1. Cu2HgSiSe2S2 in #42: GW (G0W0 from r2SCAN) computed bandgap 1.22 eV
2. Li2FeBr4 in Cmmm: HSE06 hybrid DFT computed bandgap 3.86 eV